MoZn2Al (P4/mmm)
functional: DFT-r2SCAN
abs(CQ) for Zn: 15.8 MHz
max. NQR freq. (Zn): 4.74 MHz
EFG tensor eigenvalue Vzz for Al: 2.79 ×10²¹ V/m²
(Vxx − Vyy)/Vzz at the Al site: 0.00
abs(CQ) for Al: 9.91 MHz
max. NQR freq. (Al): 2.97 MHz

Ti2Ni2Pd2InAl (P-4m2)
functional: DFT-r2SCAN
abs(CQ) for Pd: 26.4 MHz
max. NQR freq. (Pd): 7.89 MHz
EFG tensor eigenvalue Vzz for In: 1.18 ×10²¹ V/m²
(Vxx − Vyy)/Vzz at the In site: 0.00
abs(CQ) for In: 22.1 MHz
max. NQR freq. (In): 3.68 MHz

Zr6InC (#148)
functional: DFT-r2SCAN
abs(CQ) for In: 33.9 MHz
max. NQR freq. (In): 5.64 MHz
EFG tensor eigenvalue Vzz for C: 0.18 ×10²¹ V/m²
(Vxx − Vyy)/Vzz at the C site: 0.00

Zr3Cu2Al (#123)
functional: DFT-r2SCAN
abs(CQ) for Al: 8.65 MHz
max. NQR freq. (Al): 2.60 MHz